compound  space group  case  theory  result
CoSi (cobalt monosilicide)  No. 71  strained +1.12% in shear between [010] and [001]  MACE-MPA-0 (machine-learned potential)  E_strain 0.525 meV atom⁻¹; τ 1.332 GPa
PbCdSe2  No. 166  +1% strain applied along the [0001] axis  DFT-PBEsol  E_strain 0.378 meV atom⁻¹; uniaxial normal stress (compression negative) 0.532 GPa